Cu5Si2 (C2/m) by r2SCAN meta-GGA → calculated band gap 0.0 eV
CrNbO4 (chromium orthoniobate) (I4_1md) by r²SCAN+U → density 5.31 g/cm³